DFT results

compound; space group; functional; remark; E_f [eV/atom]
HfAgNiCu; Pmmm, no. 47; MS-PBEl; -; 0.0
Li2PbGeCl6; R3, no. 146; DFT-PBEsol; -; -1.3
Zr2CuSb3; P-4m2; DFT-HSE06; doubtful: it includes the strain energy of another functional's geometry; -0.6
Ca2IrH5; I4mm, no. 107; PET-OMAD-S (machine-learned potential); -; -0.7
Rh3As2; P-3m1, no. 164; DFT-HSE06; -; -0.5
ordered AgGa0.5Al0.5S2; I-4, no. 82; PET-OMAD-S (machine-learned potential); -; -0.6
KS8; I-4m2; DFT-r2SCAN; -; -0.2
Nb5VN3; Cm; r²SCAN+rVV10; doubtful: it includes the strain energy of another functional's geometry; -1.1
HfGeO4; Cmmm, no. 65; MS2; doubtful: it includes the strain energy of another functional's geometry; -2.5
LiSnAs; R-3m, no. 166; mBEEF; -; -0.4
Pt2CuZn; Pmm2, no. 25; DFT-HSE06; doubtful: it includes the strain energy of another functional's geometry; -0.4
GaB3N2As2; Imm2, no. 44; r²SCAN+D3(BJ); -; 0.1
Hf2TaCN; R3m; SCAN+rVV10; doubtful: it includes the strain energy of another functional's geometry; -1.2
FeRu2In; R-3m; MACE-MPA-0 (machine-learned potential); -; 0.2
InSbS3; C2/m; PET-MAD-S 1.6+D3(BJ) (machine-learned potential); -; -0.5
monoclinic AlNbO4; C2/m, no. 12; BEEF-vdW; doubtful: it includes the strain energy of another functional's geometry; -2.9
Sc6Cu4AlIn; I4/mmm; DFT-PBEsol; -; -0.3
BaPb2S3; P-3m1, no. 164; PET-OMat-S (machine-learned potential); -; -1.0
LaAlSn; P-6m2, no. 187; DFT-PBEsol; -; -0.6
ordered AgGaS1.5Te0.5; C2, no. 5; MS2; doubtful: it includes the strain energy of another functional's geometry; -0.4
BaCa2I6; R-3m, no. 166; rev-vdW-DF2; doubtful: it includes the strain energy of another functional's geometry; -2.0
SrSn2S3; P-3m1, no. 164; DFT-HSE06; doubtful: it includes the strain energy of another functional's geometry; -1.0
MgIrSb; F-43m, no. 216; DFT-r2SCAN; -; -0.4
TiTaNb2Mo4; R-3m, no. 166; DFT-HSE06; doubtful: it includes the strain energy of another functional's geometry; -0.1